Simulation summary

| formula | symmetry | method | mean distance from the P site to its 5 nearest neighbours [Å] |
|---|---|---|---|
| BaIn4P2 | C2/m, No. 12 | r2SCAN | 2.790 |